DFT results

Zr2TaC2 [C2/c] | DFT-HSE06 (remark: without LO-TO splitting) | top optical phonon 675 cm⁻¹
CClN [I4mm, no. 107], at 3 GPa | vdW-DF3-opt1 | hole mass (harmonic mean over directions) 1.169 m_e